Calculated properties

PuO(PO4) in Pnma / r²SCAN+U / nearest neighbours (P–O) 1.53 Å / nearest neighbours (Pu–O) 2.04 Å
cubic Fr2CuAmCl6 in Fm-3m / r²SCAN+rVV10 / nearest neighbours (Cu–Cl) 2.51 Å / nearest neighbours (Am–Cl) 2.73 Å / nearest neighbours (Fr–Cl) 3.71 Å
V13Ga3 in Amm2 / DFT-r2SCAN / nearest neighbours (V–V) 2.56 Å / nearest neighbours (V–Ga) 2.59 Å
monoclinic TaIr2 in C2/m / DFT-r2SCAN / nearest neighbours (Ta–Ir) 2.71 Å
Fr3OsO4 in I4/mmm / DFT-r2SCAN / nearest neighbours (Os–O) 1.84 Å / nearest neighbours (Fr–O) 3.09 Å
HfRh6Ga in P4/mmm / DFT-r2SCAN / nearest neighbours (Rh–Rh) 2.66 Å / nearest neighbours (Rh–Ga) 2.69 Å / nearest neighbours (Hf–Rh) 2.74 Å
Ru3Rh in Pmmn / DFT-r2SCAN / nearest neighbours (Ru–Ru) 2.64 Å / nearest neighbours (Ru–Rh) 2.65 Å
orthorhombic YHfGa3 in Cmcm / DFT-r2SCAN / nearest neighbours (Ga–Ga) 2.36 Å / nearest neighbours (Hf–Ga) 2.73 Å / nearest neighbours (Y–Ga) 3.06 Å
BaVSe2S in Amm2 / DFT-r2SCAN / nearest neighbours (V–S) 2.35 Å / nearest neighbours (V–Se) 2.49 Å / nearest neighbours (Ba–S) 3.41 Å / nearest neighbours (Ba–Se) 3.43 Å
tetragonal Sr2Zn3InGa4 in P-4m2 / DFT-r2SCAN / nearest neighbours (Zn–Ga) 2.51 Å / nearest neighbours (In–Ga) 2.72 Å / nearest neighbours (Sr–Ga) 3.31 Å
SrIrSiN in P4/nmm / DFT-r2SCAN / nearest neighbours (Si–N) 1.68 Å / nearest neighbours (Ir–Si) 2.37 Å / nearest neighbours (Sr–N) 2.54 Å
orthorhombic Pd2PtAg5 in Immm / DFT-r2SCAN / nearest neighbours (Pd–Ag) 2.66 Å / nearest neighbours (Ag–Ag) 2.72 Å / nearest neighbours (Pt–Pt) 2.77 Å
monoclinic CrIrSe4 in P2_1/c / DFT-r2SCAN / nearest neighbours (Cr–Se) 2.48 Å / nearest neighbours (Ir–Se) 2.50 Å
tetragonal MnNi15Al4 in P4/mmm / DFT-r2SCAN / nearest neighbours (Ni–Al) 2.49 Å / nearest neighbours (Ni–Ni) 2.49 Å / nearest neighbours (Mn–Ni) 2.50 Å
monoclinic C4H6N8O8 in P2_1 / r²SCAN+rVV10 / nearest neighbours (C–H) 1.09 Å / nearest neighbours (O–N) 1.21 Å / nearest neighbours (N–N) 1.36 Å
hexagonal Nb2Mn3Co in P6_3/mmc / DFT-r2SCAN / nearest neighbours (Mn–Mn) 2.44 Å / nearest neighbours (Mn–Co) 2.45 Å / nearest neighbours (Nb–Mn) 2.86 Å
orthorhombic CsFeI4 in Ccce / r²SCAN+U+rVV10 / nearest neighbours (Fe–I) 2.56 Å / nearest neighbours (Cs–I) 3.89 Å
MnIr3 in Pm-3m / DFT-r2SCAN / nearest neighbours (Mn–Ir) 2.70 Å
tetragonal VPd6Tl in P4/mmm / DFT-r2SCAN / nearest neighbours (Pd–Pd) 2.71 Å / nearest neighbours (V–Pd) 2.71 Å / nearest neighbours (Pd–Tl) 2.79 Å
hexagonal Ti4InC2Sb in P-6m2 / DFT-r2SCAN / nearest neighbours (Ti–C) 2.13 Å / nearest neighbours (Ti–Sb) 2.90 Å / nearest neighbours (Ti–In) 3.03 Å
SrLaGe4 in I-4m2 / DFT-r2SCAN / nearest neighbours (Ge–Ge) 2.39 Å / nearest neighbours (La–Ge) 3.25 Å / nearest neighbours (Sr–Ge) 3.27 Å
monoclinic TlTaOI4 in C2 / r²SCAN+rVV10 / nearest neighbours (Ta–O) 1.86 Å / nearest neighbours (Ta–I) 2.77 Å / nearest neighbours (Tl–I) 3.49 Å
orthorhombic NbV2MoTe8 in Pmm2 / r²SCAN+rVV10 / nearest neighbours (V–Te) 2.71 Å / nearest neighbours (Mo–Te) 2.73 Å / nearest neighbours (Nb–Te) 2.78 Å
Mn2MoAl in Fm-3m / DFT-r2SCAN / nearest neighbours (Mn–Al) 2.66 Å / nearest neighbours (Mn–Mo) 2.66 Å
monoclinic Ca3Pd4Ga7 in C2/m / DFT-r2SCAN / nearest neighbours (Pd–Ga) 2.52 Å / nearest neighbours (Ca–Pd) 2.96 Å / nearest neighbours (Ca–Ga) 3.06 Å
orthorhombic CrFe5Co6 in Immm / DFT-r2SCAN / nearest neighbours (Fe–Co) 2.45 Å / nearest neighbours (Cr–Co) 2.48 Å
rhombohedral Tl4Y3BiTe8 in R-3m / r²SCAN+rVV10 / nearest neighbours (Y–Te) 3.09 Å / nearest neighbours (Bi–Te) 3.14 Å / nearest neighbours (Tl–Te) 3.40 Å
orthorhombic K2PbGeO4 in Pmn2_1 / DFT-r2SCAN / nearest neighbours (Ge–O) 1.75 Å / nearest neighbours (Pb–O) 2.15 Å / nearest neighbours (K–O) 2.62 Å
monoclinic Cs2PbBe2Se4 in C2/m / r²SCAN+rVV10 / nearest neighbours (Be–Se) 2.18 Å / nearest neighbours (Pb–Se) 3.01 Å / nearest neighbours (Cs–Se) 3.53 Å
Cr2Ti3Sb(PO4)6 in P1 / r²SCAN+U / nearest neighbours (P–O) 1.50 Å / nearest neighbours (Ti–O) 1.84 Å / nearest neighbours (Cr–O) 2.03 Å / nearest neighbours (Sb–O) 2.06 Å
KLaSe4 in P4/nbm / r²SCAN+rVV10 / nearest neighbours (Se–Se) 2.39 Å / nearest neighbours (La–Se) 3.11 Å / nearest neighbours (K–Se) 3.41 Å
monoclinic C12H15NO2 in P2_1 / r²SCAN+rVV10 / nearest neighbours (C–H) 1.08 Å / nearest neighbours (C–O) 1.22 Å / nearest neighbours (C–N) 1.35 Å / nearest neighbours (C–C) 1.39 Å